Calculated properties

At the PBE level, In4GaSb3P2 [Imm2] (remark: doubtful: it includes the strain energy of another functional's geometry) shows an energy relative to the composition-weighted average of In₄GaP₅ and In₄GaSb₅ in their Imm2 forms of 28.13 meV per atom.